Within r2SCAN+rVV10, C₁₄H₄Te₁₂ (space group P1̄, #2) (at 3 gigapascals) is found to have a volume of 18.1 Å³ per atom.
Within r2SCAN meta-GGA, TiVS2 (space group P-3m1) is found to have a density of states within about 0.4 eV of the Fermi level of 0.708 states/eV per atom and an energy relative to the P-31m order of -0.036 meV/atom.